DFT results

Formula; Symmetry; Case; Theory; Result
MoZrN2(11-20); P-6m2; 4.4 Å slab; LDA; work function 3.9 eV
Cr2TiSi6; C222; -; GGA-PBE; mean atomic volume 13 Å³/atom